DFT results

Ga₄PAs₂Sb in P-42m, neutral antisite As on the Sb sublattice, periodic cell with 32 atoms by HSE06 -> mean outward relaxation of the nearest neighbours around the defect -0.124 Å, maximum host-atom displacement 0.124 Å
SrRu2BGe2 in P4/mmm, neutral B vacancy, 24-atom cell by r2SCAN -> mean outward relaxation of the nearest neighbours around the defect 0.108 Å, maximum host-atom displacement 0.108 Å
MgMnBi₂S₄Cl₂ in C2/m, neutral Cl-site vacancy, periodic cell with 30 atoms by r2SCAN (remark: not the ground state) -> mean outward relaxation of the nearest neighbours around the defect 0.301 Å, maximum host-atom displacement 0.305 Å
Mn₃Co₄Ni₅ in Amm2, neutral antisite Mn on the Co sublattice (next to 2 Co, 4 Mn and 6 Ni), periodic cell with 24 atoms by PBEsol (remark: doubtful) -> mean outward relaxation of the nearest neighbours around the defect 0.005 Å, maximum host-atom displacement 0.015 Å
NbW₄S₈Se₂ in Cm, neutral W-site vacancy (next to 4 S and 2 Se), periodic cell with 30 atoms by r2SCAN+rVV10 -> mean outward relaxation of the nearest neighbours around the defect 0.059 Å, maximum host-atom displacement 0.362 Å
Mg₂Pt₅Au in Pbam, neutral Au-site vacancy, periodic cell with 32 atoms by r2SCAN -> mean outward relaxation of the nearest neighbours around the defect -0.066 Å, maximum host-atom displacement 0.183 Å
Sc₇CoCl₁₂ in R-3, neutral antisite Co on the Cl sublattice (site 1 of 2), periodic cell with 40 atoms by r2SCAN -> mean outward relaxation of the nearest neighbours around the defect 0.073 Å, maximum host-atom displacement 0.213 Å
Hf₂Mn₃Ge in R-3m, neutral Hf-site vacancy, periodic cell with 24 atoms by PBEsol -> mean outward relaxation of the nearest neighbours around the defect -0.026 Å, maximum host-atom displacement 0.220 Å
La2Rh4AgAs3 in P-4m2, neutral Ag-on-La antisite, 30-atom cell by r2SCAN -> mean outward relaxation of the nearest neighbours around the defect -0.071 Å, maximum host-atom displacement 1.580 Å
AgGa2S3I in P1, neutral Ag vacancy, 35-atom cell by PBEsol -> mean outward relaxation of the nearest neighbours around the defect -0.183 Å, maximum host-atom displacement 0.310 Å
Ba₂TiTaO₆ in Fm-3m, neutral Ba-site vacancy, periodic cell with 40 atoms by r2SCAN -> mean outward relaxation of the nearest neighbours around the defect 0.043 Å, maximum host-atom displacement 0.069 Å
Ba₂Au₃Zn₄Al in P-4m2, neutral Zn-site vacancy (site 2 of 3), periodic cell with 40 atoms by r2SCAN -> mean outward relaxation of the nearest neighbours around the defect 0.074 Å, maximum host-atom displacement 0.118 Å
Mg₂ZrO₄ in Fd-3m, neutral antisite Mg on the Zr sublattice, periodic cell with 28 atoms by r2SCAN -> mean outward relaxation of the nearest neighbours around the defect 0.037 Å, maximum host-atom displacement 0.048 Å
Hf₃Zr₂C₃N₂ in P1, neutral antisite Hf on the Zr sublattice (site 1 of 2), periodic cell with 30 atoms by r2SCAN -> mean outward relaxation of the nearest neighbours around the defect -0.020 Å, maximum host-atom displacement 0.024 Å
Hf₂MnPd₉ in P4/mmm, neutral antisite Mn on the Hf sublattice, periodic cell with 24 atoms by r2SCAN -> mean outward relaxation of the nearest neighbours around the defect -0.004 Å, maximum host-atom displacement 0.067 Å
Ta7Nb9 in Pm-3m, neutral Ta vacancy (site 1 of 3), 32-atom cell by r2SCAN -> mean outward relaxation of the nearest neighbours around the defect -0.183 Å, maximum host-atom displacement 0.183 Å